r2SCAN molecular dynamics run on initially bare Al(111), then modified (added F: 1.2 per nm²), recoil ejection of AlF from the surface, kick along the outward normal to the group AlF as a whole, which has 6 Al-Al bonds to the surface and whose Al lies 1.69 Å below the highest atom, 0.83 nm² cell at 0 K, one trajectory after a recoil of 2.57 eV finished: rise of the AlF (at 16.17 fs) = 0.53 Å, rise of the AlF (at 33.45 fs) = 1.06 Å, rise of the AlF (at 52.62 fs) = 1.56 Å, rise of the AlF (at 75.51 fs) = 2.03 Å, rise of the AlF (at 108.2 fs) = 2.51 Å, rise of the AlF (at 157.23 fs) = 3.00 Å